DFT results

Compound & Space group & Functional & Result \\
\hline
monoclinic SrLaBi$_2$S$_6$ & No. 14 & r2SCAN+rVV10 & S 3p orbital occupancy per atom 4.7; S 3p-band center vs. VBM (occupied states) -2.80 eV \\
tetragonal Sc$_3$ZrSn$_2$ & No. 115 & r²SCAN & Sc 3d orbital occupancy per atom 1.8; barycentre of the filled part of the Sc 3d band referenced to the Fermi energy -1.42 eV; Zr 4d orbital occupancy per atom 3.3; barycentre of the filled part of the Zr 4d band referenced to the Fermi energy -1.41 eV; Sn 5s orbital occupancy per atom 1.4; barycentre of the filled part of the Sn 5s band referenced to the Fermi energy -7.62 eV \\
orthorhombic SrZr$_4$N$_6$ & No. 63 & r²SCAN & Zr 4d orbital occupancy per atom 2.1; Zr 4d-band center vs. VBM (occupied states) -2.84 eV; N 2p orbital occupancy per atom 4.2; N 2p-band center vs. VBM (occupied states) -2.20 eV \\
orthorhombic CH$_3$Br & No. 36 & r2SCAN+rVV10 & C 2p orbital occupancy per atom 3.3; C 2p-band center vs. VBM (occupied states) -4.28 eV; H 1s orbital occupancy per atom 0.7; H 1s-band center vs. VBM (occupied states) -5.67 eV; Br 4p orbital occupancy per atom 5.2; Br 4p-band center vs. VBM (occupied states) -1.21 eV \\
monoclinic ordered ZrGe$_{0.5}$Si$_{0.5}$ & No. 11 & r²SCAN & Zr 4d orbital occupancy per atom 3.2; barycentre of the filled part of the Zr 4d band referenced to the Fermi energy -2.34 eV; Ge 4s orbital occupancy per atom 1.3; barycentre of the filled part of the Ge 4s band referenced to the Fermi energy -9.47 eV; Ge 4p orbital occupancy per atom 2.9; barycentre of the filled part of the Ge 4p band referenced to the Fermi energy -3.55 eV \\
Ac2TiVO6 & P21/c & r2SCAN+U & V 3d orbital occupancy per atom 3.4; V 3d-band center vs. VBM (occupied states) -1.60 eV; O 2p orbital occupancy per atom 4.8; O 2p-band center vs. VBM (occupied states) -4.96 eV \\
monoclinic Sc$_5$PSe$_5$ & No. 12 & r²SCAN & Sc 3d orbital occupancy per atom 1.8; P 3p orbital occupancy per atom 4.1; barycentre of the filled part of the P 3p band referenced to the Fermi energy -3.59 eV; Se 4p orbital occupancy per atom 4.8; barycentre of the filled part of the Se 4p band referenced to the Fermi energy -4.19 eV \\
orthorhombic Sr$_5$Co$_2$F$_{16}$ & No. 68 & r2SCAN+U & Co 3d orbital occupancy per atom 6.6; Co 3d-band center vs. VBM (occupied states) -4.24 eV; F 2p orbital occupancy per atom 5.7; F 2p-band center vs. VBM (occupied states) -1.73 eV \\
Cs3RbTh2Te6 & C2/m & r2SCAN+rVV10 & Cs 5p orbital occupancy per atom 6.0; Cs 5p-band center vs. VBM (occupied states) -8.56 eV; Rb 4p orbital occupancy per atom 6.0; Rb 4p-band center vs. VBM (occupied states) -10.49 eV; Th 6d orbital occupancy per atom 2.4; Th 5f orbital occupancy per atom 0.6 \\
orthorhombic Sc$_2$Rh$_3$Pd$_3$ & No. 47 & r²SCAN & Sc 3d orbital occupancy per atom 1.8; barycentre of the filled part of the Sc 3d band referenced to the Fermi energy -2.55 eV; Rh 4d orbital occupancy per atom 8.4; barycentre of the filled part of the Rh 4d band referenced to the Fermi energy -2.27 eV; Pd 4d orbital occupancy per atom 9.2; barycentre of the filled part of the Pd 4d band referenced to the Fermi energy -3.23 eV \\
orthorhombic AgC$_3$O$_4$N & No. 61 & r²SCAN & Ag 4d orbital occupancy per atom 9.9; Ag 4d-band center vs. VBM (occupied states) -1.62 eV; C 2p orbital occupancy per atom 2.2; C 2p-band center vs. VBM (occupied states) -6.13 eV; O 2p orbital occupancy per atom 4.5; O 2p-band center vs. VBM (occupied states) -4.41 eV \\
tetragonal FeCuSn$_4$ & No. 140 & r²SCAN & Fe 3d orbital occupancy per atom 6.9; barycentre of the filled part of the Fe 3d band referenced to the Fermi energy -2.34 eV; Cu 3d orbital occupancy per atom 9.8; barycentre of the filled part of the Cu 3d band referenced to the Fermi energy -3.29 eV; Sn 5s orbital occupancy per atom 1.5; barycentre of the filled part of the Sn 5s band referenced to the Fermi energy -7.19 eV \\